DFT results

- Ba4Po3Te [Pm-3m, cubic]: LDA (VWN) (remark: doubtful: it includes the strain energy of another functional's geometry) alloy formation enthalpy from the Fm-3m parent compounds BaPo and BaTe 3.009 meV per atom
- Ba2PoTe [P4/mmm, tetragonal]: LDA (VWN) (remark: doubtful: it includes the strain energy of another functional's geometry) alloy formation enthalpy from the Fm-3m parent compounds BaPo and BaTe 3.933 meV per atom